DFT results

gaseous H2CN, name: methaniminyl radical
functional: r2SCAN-D4//ωB97X-D3(BJ)
remark: not checked against measurements
vertical IE: 10.78 eV
ionization energy (adiabatic, cation rearranged): 7.68 eV
vertical electron affinity EA_v: 0.20 eV
first VDE of the corresponding monoanion: 0.42 eV

otherwise H-terminated Si(110), band of the bend of SiH bonded to Ge and two Si (2 modes per cell) at the reacting site before the step SiH4(g) → SiH3* + H* (at two bonded surface atoms (bare Ge and bare Ge)), 1.3 nm² cell
functional: rev-vdW-DF2
remark: not checked against measurements
surface-normal component of the infrared intensity per cell: 1.3 km/mol

cyclo-C(CH2CH2)CH(O)CHCHCHCH adsorption structure on Ru(10-11)
functional: rev-vdW-DF2
net Bader charge of the adsorbate: -1.21 e
adsorption-induced work function shift Δφ for a surface area of 0.93 nm² per adsorbate: -1.13 eV
highest harmonic wavenumber of the adsorbate: 3058 cm^-1

substitutional Mo at a site 1.5 Å below the W(100) surface
functional: rev-vdW-DF2
remark: this method missed its lab check on pure metals
substitution energy of Mo for W relative to bulk Mo and bulk W: -0.04 eV
energy of the impurity at this site relative to the same kind of site 4.6 Å deep (negative means more stable here): 0.00 eV

gas-phase reaction B(OiPr)3 + H2S → B(OiPr)2(SH) + iPrOH
functional: r2SCAN-D4//PBE0-D3(BJ)
remark: not checked against measurements
ΔH_rxn at 298 K: 67.0 kJ mol⁻¹

alpha-GeTe, arsenic incorporated on the germanium sublattice
functional: DD-RSH-CAM
remark: this charge state isn't settled
nearest-neighbor As-Te distance (charge state -1): 2.82 angstrom
off-centre displacement of the As atom at charge -1: 0.13 angstrom

a-InGaZnO4 (low density, 5.24 g/cc), O atom (bonded to 2 In, 1 Ga and 1 Zn; 2.90 Å from the defect) at an O vacancy (charge 0; the missing O was bonded to 1 In, 1 Ga and 2 Zn; nearest metals Ga at 1.5 Å, In at 1.9 Å, Zn at 2.4 Å, Zn at 2.5 Å and Zn at 3.6 Å)
functional: r2SCAN
remark: not checked against measurements; a learned potential made the glass; with the core hole its sign may differ
initial-state O 1s core-level binding energy shift relative to the O average in the defect-free film: 0.61 eV
initial-state O 1s core-level binding energy shift relative to the same atom in the defect-free structure: 0.00 eV

CF2 adsorbed on bare hexagonal La2O3(0001), coverage 0.83 per nm², intact
functional: r2SCAN+rVV10
remark: at best metastable, as a reacted form is lower in r2SCAN+rVV10
surface preparation energy (distortion to the adsorption geometry): 0.49 eV
deformation energy of the adsorbate: 0.81 eV
adsorbate-surface interaction energy E_int at the adsorbed geometry: -3.29 eV
nonlocal correlation contribution to the adsorption energy (dispersion): -0.20 eV
change in zero-point energy upon adsorption: 0.06 eV
highest harmonic vibrational frequency of the adsorbate: 1057 cm^-1

a-InZnO (In:Zn = 1:3), O atom (bonded to 4 Zn at 1.93 to 2.39 Å), defect-free, quenched sample 2
functional: r2SCAN with semicore states
remark: such values missed their lab check; a learned potential made the glass
¹⁷O QCC (C_Q): -1.28 MHz

GaAs in F-43m, no. 216, in tension along [210], other stresses relaxed
functional: RPBE
remark: not checked against measurements
nominal tensile strain at the stress maximum: 25 %

gas-phase reaction Si(OCH3)3(CH2CH2CH3) + SiF(OH)(OSiH3)2 → Si(OCH3)2(CH2CH2CH3)(OSiF(OSiH3)2) + CH3OH, second reactant: a molecular model of a silanol beside a fluoride; surface modeled: silica
functional: PBE0-D3(BJ)//ωB97X-D3(BJ)
remark: not checked against measurements
enthalpy of the singlet transition state relative to the separated reactants at 298 K: 48.7 kJ mol⁻¹

Ir(CH2CHCH2)2(CH2CCH2) adsorbate on Ir(111)
functional: RPBE//rev-vdW-DF2
remark: the same calculation in rev-vdW-DF2 missed its lab check
reaction energy of formation from solid iridium, gaseous CH4 and gaseous H2: 10.57 eV

gas-phase electron-impact dissociative ionization e + ZrClBr2 → ZrBr2⁺ + Cl + 2e
functional: r2SCAN-D4//ωB97X-D3(BJ)
remark: not checked against measurements
E_th (thermochemical, 0 K): 12.36 eV

amorphous Ga2O3, O atom (bonded to 4 Ga; 3.42 Å from the defect) at interstitial H (charge -1; as a hydroxyl; nearest metals Ga at 2.4 Å, Ga at 2.7 Å, Ga at 2.8 Å, Ga at 2.9 Å and Ga at 3.1 Å)
functional: LAK on r2SCAN geometries
remark: such values missed their lab check; a learned potential made the glass; metals trap two of the electrons, and in HSE06 such forms are almost never as stable as charge +1
¹⁷O QCC (C_Q): -4.18 MHz

AlAs, arsenic vacancy, in its lowest form at each charge
functional: r2SCAN
remark: not checked against measurements
(1+/3+) thermodynamic transition level above the valence band edge: 0.06 eV
rate of change with pressure of E_T − E_V for the (+3/+1) level: -93 meV/GPa
rate of change with pressure of E_C − E_T for the (+3/+1) level: 74 meV/GPa

CHCHO(ads) → HCO(ads) + CH(ads) on Mo(111)
functional: RPBE//rev-vdW-DF2
E_a from the adsorbed reactant: 1.00 eV

the gas-phase reaction Ti(iBu)(OMe)3 → Ti(OMe)3 + iBu
functional: a collision-limit estimate on CCSD(T)//PBE0-D3(BJ)
remark: not checked against measurements
log10 of the upper-bound first-order rate constant (s⁻¹) in the high-pressure limit at 200 °C: -4.2
log10 of the upper-bound first-order rate constant (s⁻¹) in the high-pressure limit at 300 °C: 0.4
log10 of the upper-bound first-order rate constant (s⁻¹) in the high-pressure limit at 400 °C: 3.7

electron-impact dissociative attachment of SiH2FI gas forming SiHFI and H⁻
functional: ωB97M-V//ωB97X-D3(BJ)
remark: not checked against measurements
E_th (thermochemical, 0 K): 3.13 eV

reaction Rh(C2H4)2(acac)* + O* → Rh(C2H4)2* + CH3C(O)2CHC(CH3)O* on Rh(211), acac: acetylacetonate
functional: harmonic transition-state theory on RPBE//rev-vdW-DF2
remark: only an estimate, as no saddle converged
log10 of the forward rate constant in s⁻¹ at 200 °C, per site at unit coverages: 3.1
log10 of the forward rate constant in s⁻¹ at 300 °C, per site at unit coverages: 5.0
log10 of the forward rate constant in s⁻¹ at 400 °C, per site at unit coverages: 6.3

bare Si0.5Ge0.5(100) in the p(2×2) buckled-dimer reconstruction, SiH4 adsorbed, 1.22 nm² cell, gas at 10 Pa
functional: transition-state theory on r2SCAN+rVV10
remark: not checked against measurements; one random arrangement of the alloy
log10 of the equilibrium fractional coverage by the intact molecule at 250 °C, ignoring reactions: -6.8

decomposition of chemisorbed or physisorbed CHCNH2 to surface-bound CCNH2 and H on Ni/Si-terminated NiSi(111)
functional: rev-vdW-DF2
remark: not checked against measurements
ΔE_r (each adsorbed species calculated separately): 0.33 eV

gaseous Mn(allyl)2, name: bis(allyl)manganese
functional: B2GP-PLYP-D3(BJ)//ωB97X-D3(BJ)
remark: not checked against measurements; a ground state's spin is unsure
first VDE of the corresponding monoanion: 0.77 eV

first transition state in the aqueous cleavage of the Si-C bond of Si(CH2SiH3)F2-CH2SiH3 (a cluster model of SiC or SiCO) by OH⁻, 3 further explicit waters, etchant at 1 mol/L, associative path; at this point: Si-O forms and H transfer
functional: ωB97M-V/SMD//B3LYP-D4
Wiberg bond index of the Si–C bond to the leaving group: 0.81
IAO charge on the central Si atom: 1.78 e
IAO atomic charge on the departing C atom: -1.11 e
Wiberg bond order (WBO) of the forming silicon–oxygen bond: 0.17

ScPdZn in Cmcm, no. 63, r2SCAN structure, axes a < c < b
functional: LAK + Boltzmann transport with a constant mean free path
remark: the same calculation in r2SCAN missed its lab check; the mean Hall coefficient's sign depends on the scattering that is assumed
ordinary Hall coefficient R_0 at 295 K in a weak field parallel to a (negative for electron-like carriers): 0.748 ×10⁻¹⁰ m³/C
ordinary low-field Hall coefficient R_H for B ∥ b at 295 K (negative for electrons): 0.780 ×10⁻¹⁰ m³/C
normal Hall coefficient at 295 K in a weak magnetic field parallel to c (negative for n-type conduction): 0.162 ×10⁻¹⁰ m³/C
295 K ordinary Hall coeff. (low field, avg. over directions, − for electrons, + for holes): 0.563 ×10⁻¹⁰ m³/C